crystal; functional; remark; forward activation barrier from the adsorbed reactant [eV]
the reaction Ru(EtCp)2* → Ru(cyclo[C(CH2CH2)CHCHCHCH])(EtCp)* + H* on Ru(10-11); RPBE//rev-vdW-DF2; the reactant is unbound in this method, so this means little; 1.11
the reaction CC(O)CC(C)O* → CC(C)O* + CCO* on Mo(321); RPBE//rev-vdW-DF2; -; 1.19